Calculated properties

A (11-20) film of AuPdSn2 (about 8 Å thick) was studied in r2SCAN, where its density of electronic states g(E) within roughly 0.2 eV on either side of the Fermi level equals 0.586 states/eV per atom.

The (100) surface of ordered GaAs₀.₈Sb₀.₂ (Imm2, No. 44) (slab thickness = 6.1 Å) was studied in PET-OMat-S (machine-learned potential), where its surface energy equals 0.54 J/m^2.

Ge substituting for Sb in CuMnSb (I-4m2) (1 in 8) was studied in PBEsol, where its energy of substitution equals 0.07 eV.

Within PBE, LuZrPtAu₃ (Cm, No. 8) is found to have a density of electronic states g(E) within roughly 0.4 eV on either side of the Fermi level of 0.348 states/eV per atom.